Simulation summary

crystal; space group; case; experimental value; theory; remark; result
NiCoIn intermetallic; P63/mmc, hexagonal; -; -; GGA-PBE; -; formation energy per atom 0.2 eV per atom
ScNbN2I2; P-6m2, hexagonal; uniaxially strained by -1% along [0001]; -; PBE+D3(BJ); -; "mean density of states in a window of roughly ±0.2 eV centred on EF 0.593 states/eV per atom; strain energy Es 0.389 meV atom⁻¹; tension-positive uniaxial stress -0.588 GPa"
lithium aluminum sulfide (LiAlS2); R3m, rhombohedral; lattice fixed to that of LiAlSe2; -; GGA-PBEsol; -; calculated Eg (direct) 1.176 eV
Heusler Ni2MgIn; -; -; -; GGA-PBEsol; -; "mean density of states in a window of roughly ±0.2 eV centred on EF 0.587 states/eV per atom; average vF 5.825 10⁵ m/s; Voigt–Reuss–Hill shear modulus 42.70 GPa; E_VRH 114.7 GPa; second-order elastic constant C11 139.8 GPa; second-order elastic constant C12 113.1 GPa"
ordered Sn0.25Si0.75O2; C2/m, monoclinic; uniaxially strained by -2% along [010]; -; PBEsol+D3(BJ); -; calculated E_gap 3.4 eV
Al6P5As; P3m1, trigonal; -; -; GGA-PBE; -; harmonic mean of the directional hole effective masses 0.386 m0
Ca3CdO4; Cmmm; -1.5% uniaxial strain along [100], other dimensions held; -; GGA-PBEsol; -; "strain energy Es 2.280 meV atom⁻¹; tension-positive uniaxial stress -3.301 GPa"
EuLi2Ag3 intermetallic; Cmmm, orthorhombic; -; -; GGA-PBEsol; -; "density 6.958 g/cm^3; avg. NN distance rNN 2.774 Å; lattice constant a 5.280 Å; lattice constant b 9.817 Å; lattice parameter c 4.507 Å; average of the 8 shortest interatomic distances from the Li site 2.712 Å"
cubic SrSnO3; -; uniaxially strained by -2% along [001]; unstrained SrSnO3 (orthorhombic, Pnma): optical gap = 3.88 eV (powder, UV-Vis reflectance); GW (G0W0@PBE); -; calculated E_gap 2.6 eV
CoPd3GeSi3; Pm, monoclinic; -; -; r²SCAN; -; mean density of states in a window of roughly ±0.2 eV centred on EF 0.271 states/eV per atom
luzonite-type Ga3InP4; P-43m; -; -; PET-OMAD-S (machine-learned potential); -; "Voigt–Reuss–Hill shear modulus 38.86 GPa; E_VRH 99.35 GPa; second-order elastic constant C11 109.2 GPa; second-order elastic constant C12 57.51 GPa; second-order elastic constant C44 51.04 GPa; isotropic Poisson ratio (VRH) 0.279"
gallium aluminum nitride (Ga2AlN3); P63mc, hexagonal; -; -; HSE; doubtful: it includes the strain energy of another functional's geometry; relative energy taking the P3m1 atomic ordering with 17% unlike-species pairs as zero 0.747 meV atom⁻¹
rutile WO2; -; -; -; r²SCAN; doubtful; mean density of states in a window of roughly ±0.4 eV centred on EF 0.243 states/eV per atom
Al3NPAs; P3m1, trigonal; -; -; GGA-PBEsol; -; lowest optical phonon frequency at Γ (imaginary shown as negative) 74.10 cm-1
zinc selenide (ZnSe); P3m1, trigonal; lattice fixed to that of ZnS; unstrained ZnSe (phase not stated): hole mass = 0.6 m_e (300 K, zincblende and wurtzite not distinguished); GGA-PBE; -; harmonic mean of the directional hole effective masses 0.270 m0
InSc2N3; P-3m1; -; -; mBJ; -; calculated Eg (direct) 2.939 eV